Calculated properties

1. sodium hydrogen sulfide (NaHS) in P3₁12: r2SCAN calculated least direct gap 3.51 eV
2. zirconium dibromide (ZrBr₂) in Pmn2₁: r2SCAN+rVV10 calculated least direct gap 0.57 eV